Within optB88-vdW//rev-vdW-DF2, Ir(cyclo[C(CH2)CHCHCHCH]) adsorbed on Ir(100) (remark: the same calculation in rev-vdW-DF2 missed its lab check; an adsorbate's ring lies on the surface, and has nearly left its metal) is found to have a formation energy (against Ir(s), CH4(g) and H2(g)) of 4.40 eV.
Within rev-vdW-DF2, CH<sub>3</sub>CH<sub>2</sub>CH<sub>2</sub>C adsorbed on Al/Cu-terminated η2-CuAl(001) (axes b < c < a) (remark: this method missed its lab check) is found to have a formation energy (against CH4(g) and H2(g)) of 3.23 eV.
Within r²SCAN, interstitial H near the interface of amorphous SiO2 on β-Ga2O3(010) (3.4 Å into the amorphous SiO2 from interface 1, bonded to 1 O at charge +1, bonded to 1 Si at charge -1, Fermi level at the VBM of β-Ga2O3, against H2 molecules) (remark: one site in one model; its depth differs with its charge; not checked against measurements) is found to have a formation energy (charge +1) of -2.62 eV and a formation energy (charge -1) of 3.95 eV.
interstitial O near the interface of Al2O3 on GaN(0001) (3.8 Å into the amorphous Al2O3 from interface 1, the Ga face, (0001), of GaN against Al2O3, bonded to 2 Al + 1 Ga at charge 0, bonded to 2 Al + 1 Ga at charge -2, Fermi level at the VBM of GaN, against O2 molecules) was studied in r²SCAN (remark: one site in one model; includes a wider rearrangement of the stack; the defect moves or rebonds away from this site; not checked against measurements), where its formation energy (charge -2) equals 1.20 eV.
Within HSE06 (relaxed in HSE06), interstitial Cl in a non-crystalline In-Ga-Zn mixed oxide (In:Ga:Zn = 2:3:1 by moles of metal) (average over sites, Fermi energy at the conduction band bottom, with respect to ½Cl<sub>2</sub>) (remark: a learned potential made the glass; not checked against measurements) is found to have a formation energy (charge -1) of -0.72 eV.
HCOO adsorbed on the Ru(10-15) surface with 1.8 preadsorbed acetylacetonate ligands per nm² (1.69 nm² cell, acac: acetylacetonate) was studied in optB88-vdW//rev-vdW-DF2 (remark: the same calculation in rev-vdW-DF2 missed its lab check on clean surfaces), where its formation energy (against H2O(g), CH4(g) and H2(g)) equals -0.20 eV.
Within r²SCAN, gallium vacancy in the vicinity of the interface between a pseudomorphic Al<sub>0.5</sub>Ga<sub>0.5</sub>N layer and GaN(0001) (3.5 Å into the Al0.5Ga0.5N from interface 2, the N face, (000-1), of GaN against Al0.5Ga0.5N, at a site bonded to 4 N, Fermi level at the VBM of GaN, against α-Ga) (remark: one site in one model; not checked against measurements) is found to have a formation energy (charge 0) of 7.43 eV, a formation energy (charge -1) of 8.19 eV, a formation energy (charge -2) of 9.39 eV and a formation energy (charge -3) of 10.93 eV.
Within rev-vdW-DF2, CH<sub>2</sub>CH<sub>2</sub>I on Cp-precovered Mo(110) (2.3 Cp/nm²) (supercell area of 1.75 nm²) (remark: this method missed its lab check on clean surfaces; an adsorbed state may be short-lived) is found to have a formation energy (against CH4(g), HI(g) and H2(g)) of 0.70 eV.
OH adsorbed on Si-terminated IrSi(011) (axes b < a < c) precovered with 5.1 OH per nm² (supercell area of 1.57 nm²) was studied in RPBE//rev-vdW-DF2 (remark: the same calculation in rev-vdW-DF2 missed its lab check on clean surfaces; the layer rearranges into a higher form than its reference, and a lower one may exist), where its formation energy (against H2O(g) and H2(g)) equals 0.47 eV and its change in adsorption energy from the clean surface (positive if weaker) equals 1.44 eV.
Within HISS, H at an interstitial site in amorphous In-Sb oxide (In:Sb = 5:1 at. ratio) (average over sites, Fermi energy at the conduction band bottom, with respect to ½H<sub>2</sub>) (remark: a learned potential made the glass; not checked against measurements; some of its traps are shallow in r2SCAN, and may ionise in a larger cell) is found to have a formation energy (charge -1) of 0.27 eV.
Within RPBE//rev-vdW-DF2, SiHI<sub>2</sub> adsorbate on delta-Ni<sub>2</sub>Si(100) indexed with b < a < c, Ni termination, precovered with Si at 13.4 nm⁻² (supercell area of 1.05 nm²) (remark: the same calculation in rev-vdW-DF2 missed its lab check on clean surfaces; the surface itself rearranges) is found to have a formation energy (against HI(g), SiH4(g) and H2(g)) of -1.77 eV.
SiHCl2 adsorbed on Ru/Si-terminated CsCl-type RuSi(110) precovered with 3.1 PF3 per nm² (supercell area of 0.97 nm²) was studied in RPBE//rev-vdW-DF2 (remark: the same calculation in rev-vdW-DF2 missed its lab check on clean surfaces), where its formation energy (against HCl(g), SiH4(g) and H2(g)) equals -1.42 eV and its change in adsorption energy from the clean surface (positive if weaker) equals 0.74 eV.
an As vacancy near the interface of pseudomorphic In0.5Ga0.5As on InP(001) (6.6 Å into the In0.5Ga0.5As from interface 1, at a site bonded to 2 Ga + 2 In, Fermi level at the VBM of In0.5Ga0.5As, against grey As) was studied in HISS (remark: one site in one model; not checked against measurements), where its formation energy (charge +3) equals 2.51 eV, its formation energy (charge +2) equals 2.72 eV, its formation energy (charge +1) equals 2.35 eV, its formation energy (charge 0) equals 3.35 eV and its formation energy (charge -2) equals 5.72 eV.
interstitial O near the interface of amorphous SiO2 on amorphous InGaZnO4 (model 2) (4.0 Å into the amorphous InGaZnO4 from interface 2, bonded to 2 In + 1 Zn at charge +2, bonded to 2 In + 1 Zn at charge -2, Fermi level at the VBM of amorphous InGaZnO4, against O2 molecules) was studied in r²SCAN (remark: one site in one model; the defect moves or rebonds away from this site; not checked against measurements), where its formation energy (charge +1) equals 0.02 eV and its formation energy (charge 0) equals 0.28 eV.
Si on Ga's site near the interface of Si3N4 on the polar faces of GaN (4.0 Å into the GaN from interface 2, the N face, (000-1), of GaN against Si3N4, at a site bonded to 4 N, Fermi level at the VBM of GaN, against Si and α-Ga) was studied in HISS (remark: one site in one model; a hybrid's energy for a metal is a doubtful reference; not checked against measurements), where its formation energy (charge +1) equals -3.64 eV.
interstitial hydrogen near the interfaces of a ZrO<sub>2</sub>/SiO<sub>2</sub> bilayer dielectric on Si(001) (2.7 Å into the amorphous SiO2 from interface 3, the second interface of SiO2 with ZrO2, bonded to 1 O at charge +1, bonded to 1 Si at charge -1, Fermi level at the VBM of Si, against H2 molecules) was studied in HSE (remark: one site in one model; not checked against measurements), where its formation energy (charge +1) equals -0.15 eV and its formation energy (charge -1) equals 1.33 eV.